DFT results

Task: estimate the r²SCAN+SOC result for a neutral Cu vacancy in La2Cu3Al in P63/mmc (36-atom cell, from the pure elements) (remark: doubtful: it includes the strain energy of another functional's geometry).
Answer: E_form 0.99 eV